DFT results

At the r2SCAN+rVV10 level, C6H6LiNO4 (space group P21/c) shows an unsigned quadrupole coupling constant (QCC) of N of 1.99 MHz and a frequency of the uppermost N NQR line of 1.52 MHz.
At the r2SCAN+U level, Co2Li3NiO6 (space group No. 12) shows an unsigned quadrupole coupling constant (QCC) of Co of 19.9 MHz and a frequency of the uppermost Co NQR line of 4.24 MHz.
At the DFT (r2SCAN) level, La7MgNi2 (space group No. 127) shows an unsigned quadrupole coupling constant (QCC) of Ni of 24.5 MHz and a frequency of the uppermost Ni NQR line of 12.7 MHz.
According to DFT (r2SCAN), BiGe2Sc6Se3 (space group No. 12) has an unsigned quadrupole coupling constant (QCC) of Bi of 31.4 MHz and a frequency of the uppermost Bi NQR line of 4.96 MHz.
At the r2SCAN+rVV10 level, PdSbTe (space group P21/c) shows an unsigned quadrupole coupling constant (QCC) of Sb of 283 MHz, a frequency of the uppermost Sb NQR line of 83.9 MHz, a main component V_zz of the EFG tensor at Te of -14.0 ×10²¹ V/m² and a η of the EFG at Te of 0.73.
According to DFT (r2SCAN), Cu2K2MgSe4 (space group No. 12) has an unsigned quadrupole coupling constant (QCC) of Cu of 21.3 MHz, a frequency of the uppermost Cu NQR line of 11.7 MHz, a main component V_zz of the EFG tensor at Mg of 1.72 ×10²¹ V/m², a η of the EFG at Mg of 0.09, an unsigned quadrupole coupling constant (QCC) of Mg of 8.27 MHz and a frequency of the uppermost Mg NQR line of 2.48 MHz.
At the DFT (r2SCAN) level, Pt9InAl2 (space group P4/mmm) shows an unsigned quadrupole coupling constant (QCC) of Al of 0.742 MHz and a frequency of the uppermost Al NQR line of 0.223 MHz.
At the r2SCAN+rVV10 level, AsCaSbSrZn (space group No. 36) shows an unsigned quadrupole coupling constant (QCC) of As of 95.6 MHz and a frequency of the uppermost As NQR line of 51.3 MHz.
According to DFT (r2SCAN), NbTa5Ti2 (space group No. 139) has an unsigned quadrupole coupling constant (QCC) of Nb of 14.1 MHz and a frequency of the uppermost Nb NQR line of 2.36 MHz.
At the r2SCAN+rVV10 level, CsKEu2I6 (space group Amm2) shows an unsigned quadrupole coupling constant (QCC) of K of 1.24 MHz, a frequency of the uppermost K NQR line of 0.620 MHz, a main component V_zz of the EFG tensor at Eu of 1.83 ×10²¹ V/m², a η of the EFG at Eu of 0.66, an unsigned quadrupole coupling constant (QCC) of Eu of 40.0 MHz and a frequency of the uppermost Eu NQR line of 11.2 MHz.
At the DFT (r2SCAN) level, Cu4Zn5Zr2 (space group No. 69) shows an unsigned quadrupole coupling constant (QCC) of Cu of 11.3 MHz and a frequency of the uppermost Cu NQR line of 5.85 MHz.
At the DFT (r2SCAN) level, B2CaCoRu (space group No. 119) shows an unsigned quadrupole coupling constant (QCC) of Co of 35.2 MHz, a frequency of the uppermost Co NQR line of 7.55 MHz, a main component V_zz of the EFG tensor at Ru of 13.5 ×10²¹ V/m², a η of the EFG at Ru of 0.00, an unsigned quadrupole coupling constant (QCC) of Ru of 150 MHz and a frequency of the uppermost Ru NQR line of 44.9 MHz.
At the r2SCAN+U level, CrMgO12P3Ti (space group No. 161) shows an unsigned quadrupole coupling constant (QCC) of Cr of 2.26 MHz, a frequency of the uppermost Cr NQR line of 1.13 MHz, a main component V_zz of the EFG tensor at Ti of 0.38 ×10²¹ V/m², a η of the EFG at Ti of 0.00, an unsigned quadrupole coupling constant (QCC) of Ti of 2.29 MHz and a frequency of the uppermost Ti NQR line of 0.492 MHz.
According to DFT (r2SCAN), Ir2NiZn (space group No. 12) has an unsigned quadrupole coupling constant (QCC) of Zn of 16.7 MHz and a frequency of the uppermost Zn NQR line of 4.93 MHz.
At the r2SCAN+rVV10 level, BaCuPaSe4 (space group No. 11) shows an unsigned quadrupole coupling constant (QCC) of Cu of 4.55 MHz and a frequency of the uppermost Cu NQR line of 2.29 MHz.
At the r2SCAN+U level, F6InTiV (space group No. 15) shows an unsigned quadrupole coupling constant (QCC) of Ti of 48.1 MHz, a frequency of the uppermost Ti NQR line of 10.2 MHz, a main component V_zz of the EFG tensor at V of 1.28 ×10²¹ V/m², a η of the EFG at V of 0.21, an unsigned quadrupole coupling constant (QCC) of V of 1.60 MHz and a frequency of the uppermost V NQR line of 0.342 MHz.